Compound, Symmetry, Theory, Remark, Lowest optical phonon frequency at Γ (imaginary shown as negative) [cm-1]
ordered Mg0.5Hg0.5MnS0.5Te1.5, #6, PET-OMat-S (machine-learned potential), not the ground state, 18.24
double perovskite Ca2LaTaO6, -, MACE-MPA-0 (machine-learned potential), -, -41.13